DD-RSH-CAM predicts that RbScO₂ (#194) has a calculated smallest valence-to-conduction band gap at the same k-point of 7.058 eV.